First-principles data

Au2BaSe4Si (I222) by r2SCAN and r2SCAN+rVV10 -> optical permittivity ε_opt 6.83, ε0 − ε∞ 5.74, index of refraction (n) 2.61, birefringence 0.296, optical reflectivity at photon energies below Eg 0.199, optical polarizability 34.0 Å³ per formula unit
MnS4Sc2 (C2/m) by r2SCAN and HSE06 -> optical permittivity ε_opt 6.58, ε0 − ε∞ 10.9, index of refraction (n) 2.57, birefringence 0.147, optical reflectivity at photon energies below Eg 0.193, optical polarizability 22.0 Å³ per formula unit
MgW4O12 (P1) by HSE -> optical permittivity ε_opt 10.5, index of refraction (n) 3.24, birefringence 0.574, optical reflectivity at photon energies below Eg 0.279, optical polarizability 37.6 Å³ per formula unit
AsSSe (P21) by HSE -> optical permittivity ε_opt 6.17, index of refraction (n) 2.48, birefringence 0.171, optical reflectivity at photon energies below Eg 0.182, optical polarizability 12.1 Å³ per formula unit
As2Se2Te (R-3m) by r2SCAN and r2SCAN+rVV10 (remark: has imaginary modes) -> optical permittivity ε_opt 39.0, index of refraction (n) 6.24, birefringence 2.025, optical reflectivity at photon energies below Eg 0.524, optical polarizability 27.3 Å³ per formula unit, highest LO frequency of the IR-active modes 213 cm-1
Ba2La2NiO12Te2 (R-3) by r2SCAN+U and HSE06 -> optical permittivity ε_opt 3.96, ε0 − ε∞ 12.5, index of refraction (n) 1.99, birefringence 0.076, optical reflectivity at photon energies below Eg 0.110, optical polarizability 30.8 Å³ per formula unit
As3PSr6 (P21/c) by r2SCAN and r2SCAN+rVV10 (remark: has imaginary modes) -> optical permittivity ε_opt 6.93, index of refraction (n) 2.63, birefringence 0.048, optical reflectivity at photon energies below Eg 0.202, optical polarizability 54.2 Å³ per formula unit, highest LO frequency of the IR-active modes 282 cm-1
LiCa4B3N6 (Im-3m) by r²SCAN -> optical permittivity ε_opt 4.09, ε0 − ε∞ 9.43, index of refraction (n) 2.02, birefringence 0.000, optical reflectivity at photon energies below Eg 0.114, optical polarizability 21.5 Å³ per formula unit
AgCrHfS4 (Cm) by r2SCAN and PBEsol+U -> optical permittivity ε_opt 10.7, ε0 − ε∞ 13.2, index of refraction (n) 3.28, birefringence 0.513, optical reflectivity at photon energies below Eg 0.283, optical polarizability 25.9 Å³ per formula unit
Na2Cu2Si4O11·2H2O (P-1) by r2SCAN and HSE06 (remark: has imaginary modes) -> optical permittivity ε_opt 2.57, index of refraction (n) 1.60, birefringence 0.055, optical reflectivity at photon energies below Eg 0.054, optical polarizability 22.3 Å³ per formula unit, highest LO frequency of the IR-active modes 3820 cm-1
barium thioaluminate (BaAl2S4) (Cccm) by HSE -> optical permittivity ε_opt 4.06, index of refraction (n) 2.02, birefringence 0.073, optical reflectivity at photon energies below Eg 0.113, optical polarizability 21.4 Å³ per formula unit
CaH4MgNi (P213) by HSE -> optical permittivity ε_opt 6.08, index of refraction (n) 2.46, birefringence 0.000, optical reflectivity at photon energies below Eg 0.179, optical polarizability 11.3 Å³ per formula unit